First-principles data

According to HSE06, the (F_i–Li_Ga) defect complex in GaN (charge -2, spin 1/2, about Cs symmetry, nucleus: Ga with 4 N at 1.95 to 1.97 Å, 2.66 Å from the atom with the most spin) (remark: the isotropic part lacks core polarization) has an isotropic hyperfine parameter a(⁶⁹Ga) of -31.6 MHz and a Ga-69 dipolar hyperfine constant A_dip (A∥ = A_iso + 2A_dip) of 0.87 MHz.